Calculated properties

Sc6GaAl3 (space group P2_1/m, #11) / DFT (r2SCAN) / N_3d(EF) of Sc in states/(eV·Sc atom) 0.86 / N_4s(EF) of Ga in states/(eV·Ga atom) 0.010 / N_4p(EF) of Ga in states/(eV·Ga atom) 0.14 / N_3p(EF) of Al in states/(eV·Al atom) 0.20
SrNi4Al8 (space group I4/mmm, #139) / DFT (r2SCAN) / N_4d(EF) of Sr in states/(eV·Sr atom) 0.30 / N_3d(EF) of Ni in states/(eV·Ni atom) 0.39 / N_3p(EF) of Al in states/(eV·Al atom) 0.18
AgRhO3 (space group Pmma, #51) / DFT (r2SCAN) / N_4d(EF) of Ag in states/(eV·Ag atom) 0.34 / N_4d(EF) of Rh in states/(eV·Rh atom) 1.11 / N_2p(EF) of O in states/(eV·O atom) 0.43
CaPt2In (space group P6_3/mmc, #194) / DFT (r2SCAN) / N_3d(EF) of Ca in states/(eV·Ca atom) 0.24 / N_5d(EF) of Pt in states/(eV·Pt atom) 0.20 / N_5s(EF) of In in states/(eV·In atom) 0.097 / N_5p(EF) of In in states/(eV·In atom) 0.47